formula  symmetry  case  theory  result
NiFe  P4/nmm  (100) surface, 4.9 Å film  PBEsol  electronic density of states near the Fermi level (within about 0.2 eV) 1.389 states/eV per atom; largest local magnetic moment (spin contribution) 2.763 Bohr magnetons
Al₅Cu₂Ni₂Co  P4mm  -  r2SCAN  electronic density of states near the Fermi level (within about 0.2 eV) 0.287 states/eV per atom; largest local magnetic moment (spin contribution) 0.857 Bohr magnetons
Au₈Sb  -  slab model of the (110) surface, approximately 13 Å thick, with Cu on the outermost Au sites  r2SCAN  electronic density of states near the Fermi level (within about 0.2 eV) 0.338 states/eV per atom
Ga₃Rh₂Ru(101)  P4/mmm  8.5 Å thick film  r2SCAN+D3(BJ)  electronic density of states near the Fermi level (within about 0.2 eV) 0.462 states/eV per atom
W₂Si(010)  Fddd  4.2 Å thick film  PBEsol  electronic density of states near the Fermi level (within about 0.2 eV) 0.715 states/eV per atom
CoRhScSi₂  I-4m2  -  r2SCAN  electronic density of states near the Fermi level (within about 0.2 eV) 0.425 states/eV per atom
Ga₂Ba₃Si₄(001)  C2/m  8.8 Å thick film  LDA  electronic density of states near the Fermi level (within about 0.2 eV) 0.299 states/eV per atom
TiTa  P4/nmm  (001) surface, 6.4 Å film  LDA  electronic density of states near the Fermi level (within about 0.2 eV) 1.191 states/eV per atom